B-Nb2O5 [C2/c], Si on Nb's site by hybrid DFT (HSE06) → transition level above valence band (+3/-1) 1.69 eV, transition level below conduction band (+3/-1) 2.41 eV